1. B2 MnZn: DFT (r2SCAN) unscreened free-carrier plasma energy ħω_p 4.20 eV, lowest plasmon excitation energy 14.04 eV, plasmonic FOM (−Re ε/Im ε) at 633 nm 0.31, percentage of solar radiation absorbed by an opaque slab 49 %, visible light transmittance of a 10 nm film 42 %, mean imaginary part of the interband dielectric function from 800 to 2500 nm 17
2. Sr4Pd2Al3 [C2/m, no. 12]: DFT (r2SCAN) unscreened free-carrier plasma energy ħω_p 3.16 eV, lowest bare plasma energy over all polarisations 2.34 eV, lowest plasmon excitation energy 8.88 eV, plasmonic FOM (−Re ε/Im ε) at 633 nm 0.83, percentage of solar radiation absorbed by an opaque slab 38 %, visible light transmittance of a 10 nm film 45 %
3. Tm6Zn23 [Fm-3m, no. 225]: DFT (r2SCAN) unscreened free-carrier plasma energy ħω_p 3.41 eV, lowest plasmon excitation energy 13.08 eV, plasmonic FOM (−Re ε/Im ε) at 633 nm 0.21, percentage of solar radiation absorbed by an opaque slab 37 %, visible light transmittance of a 10 nm film 18 %, mean imaginary part of the interband dielectric function from 800 to 2500 nm 46
4. BaMgPt2Ga [I-4m2, no. 119]: DFT (r2SCAN) unscreened free-carrier plasma energy ħω_p 4.68 eV, lowest bare plasma energy over all polarisations 4.22 eV, lowest plasmon excitation energy 11.49 eV, plasmonic FOM (−Re ε/Im ε) at 633 nm 0.52, percentage of solar radiation absorbed by an opaque slab 39 %, visible light transmittance of a 10 nm film 39 %
5. BeZrTe [Cmmm]: r²SCAN+rVV10 unscreened free-carrier plasma energy ħω_p 3.10 eV, lowest bare plasma energy over all polarisations 1.09 eV, lowest plasmon excitation energy 17.16 eV, percentage of solar radiation absorbed by an opaque slab 60 %, visible light transmittance of a 10 nm film 39 %, width of the photon-energy range with hyperbolic dispersion 0.29 eV
6. Y3Ag2Al7 [R-3m, no. 166]: DFT (r2SCAN) unscreened free-carrier plasma energy ħω_p 3.66 eV, lowest bare plasma energy over all polarisations 3.42 eV, lowest plasmon excitation energy 13.91 eV, percentage of solar radiation absorbed by an opaque slab 42 %, visible light transmittance of a 10 nm film 15 %, width of the photon-energy range with hyperbolic dispersion 0.00 eV
7. HfRh2Pt [P4/mmm, no. 123]: DFT (r2SCAN) unscreened free-carrier plasma energy ħω_p 5.56 eV, lowest plasmon excitation energy 22.76 eV, percentage of solar radiation absorbed by an opaque slab 43 %, visible light transmittance of a 10 nm film 28 %, width of the photon-energy range with hyperbolic dispersion 0.00 eV, mean imaginary part of the interband dielectric function from 800 to 2500 nm 30
8. Hf3PtCu2 [P-3m1, no. 164]: DFT (r2SCAN) unscreened free-carrier plasma energy ħω_p 3.32 eV, lowest bare plasma energy over all polarisations 2.93 eV, lowest plasmon excitation energy 14.48 eV, plasmonic FOM (−Re ε/Im ε) at 633 nm 0.37, percentage of solar radiation absorbed by an opaque slab 41 %, visible light transmittance of a 10 nm film 34 %
9. MgInTe2 [R-3m, no. 166]: r²SCAN+rVV10 unscreened free-carrier plasma energy ħω_p 3.95 eV, lowest bare plasma energy over all polarisations 3.88 eV, lowest plasmon excitation energy 1.04 eV, interband absorption edge 1.30 eV, width of the transparent window on the high-energy side of the plasmon 0.26 eV, percentage of solar radiation absorbed by an opaque slab 60 %
10. Ca2AuZn3Al4 [P-4m2, no. 115]: DFT (r2SCAN) unscreened free-carrier plasma energy ħω_p 5.99 eV, lowest bare plasma energy over all polarisations 5.55 eV, lowest plasmon excitation energy 12.84 eV, plasmonic FOM (−Re ε/Im ε) at 633 nm 0.12, percentage of solar radiation absorbed by an opaque slab 34 %, visible light transmittance of a 10 nm film 25 %
11. CaMgGa6 [Pmm2, no. 25]: DFT (r2SCAN) unscreened free-carrier plasma energy ħω_p 5.85 eV, lowest bare plasma energy over all polarisations 3.86 eV, lowest plasmon excitation energy 13.27 eV, plasmonic FOM (−Re ε/Im ε) at 633 nm 0.32, percentage of solar radiation absorbed by an opaque slab 29 %, visible light transmittance of a 10 nm film 13 %
12. BaLaPtTe3 [Cmcm, no. 63]: r²SCAN+rVV10 unscreened free-carrier plasma energy ħω_p 1.95 eV, lowest bare plasma energy over all polarisations 1.36 eV, lowest plasmon excitation energy 1.31 eV, width of the transparent window on the high-energy side of the plasmon 0.00 eV, percentage of solar radiation absorbed by an opaque slab 68 %, visible light transmittance of a 10 nm film 55 %